Crystal & Space group & Theory & Bulk modulus [GPa] & experiment \\
\hline
C & Fd-3m & GGA-PBE & 435 & bulk modulus = 443 GPa (diamond, polycrystal, CVD diamond) \\
CoCu & P-6m2 & SevenNet-0 (machine-learned potential) & 143 & - \\
Hf$_{2}$SnSiO$_{8}$ & I$\bar{4}$m2, #119 & MACE-MPA-0+D3(BJ) (machine-learned potential) & 206 & - \\
MnCoPdNi & Pmmm & GGA-PBE & 152 & - \\
SnGeSeTe & R3m & PET-OMAD-S (machine-learned potential) & 40 & - \\
Ga$_{3}$Al$_{3}$Sb$_{3}$Bi$_{2}$As & Cm, #8 & PET-MAD-S 1.6 (machine-learned potential) & 50 & - \\
Hf$_{3}$N$_{4}$ & I$\bar{4}$3d, #220 & PET-OMat-S (machine-learned potential) & 145 & Hf3N4 (cubic (c-Hf3N4), I-43d): bulk modulus = 227 GPa \\
La2MgZn & P4/mmm & GGA-PBE & 39 & - \\